Calculated properties

compound & system & functional & remark & result \\
\hline
gaseous WCl5Br & - & PBE0-D3(BJ) & - & R(W-Cl), central atom-ligand 2.283 Å; R(W-Br), central atom-ligand 2.439 Å; intrinsic atomic orbital charge on the central W 1.30 e; central-atom W charge from Bader charge analysis 2.55 e \\
gaseous WClBr & name: bromochlorotungsten & ωB97X-D3(BJ) & a ground state's spin is unsure & d(W–Cl) 2.268 Å; d(W–Br) 2.408 Å; Br-W-Cl bond angle 140 ° \\